crystal & space group & system & theory & result \\
\hline
α-Bi2SeO5 & Aem2 & +1.6% biaxial strain in the (001) plane & PET-OMAD-S+D3(BJ) (machine-learned potential) & strain energy Es 2.215 meV/atom; mean in-plane stress (negative in compression) 1.395 GPa \\
GeSb2Te4 & - & sheet, -0.5% uniaxial strain in its plane, at right angles to a shortest lattice vector & rSCAN & strain energy Es 0.127 meV/atom; uniaxial stress as force per unit width (positive for tension) -0.428 N/m \\
Sc2InAl2N5 & R-3m & +2% uniaxial strain along [0001], other dimensions held & MACE-MPA-0 (machine-learned potential) & strain energy Es 5.152 meV/atom; axial stress under uniaxial loading (tensile positive) 7.718 GPa \\
ferroelectric LiTaO3 & R3c & -1.2% biaxial strain in the (0001) plane & PET-OMat-S (machine-learned potential) & strain energy Es 2.271 meV/atom; mean in-plane stress (negative in compression) -2.825 GPa \\